Simulation summary

## ZnO, missing zinc atom adjacent to an indium substitutional on zinc, M$_{tot}$ = 2 μ_B at q = +1, M$_{tot}$ = 1 μ_B at q = 0
DD-r2SCAN results
remark: such barriers missed their lab check, and real ones can be far lower
electron capture barrier from Marcus theory (initial charge state +1): 0.65 eV
non-radiative hole-capture barrier by Marcus theory, starting from charge state 0: 0.00 eV